Calculated properties

crystal, space group, functional, DOS at the Fermi level [per eV per atom]
Ca3CuAu, C2/m, DFT (r2SCAN), 0.69
Sr3Ga8, Immm, DFT (r2SCAN), 0.30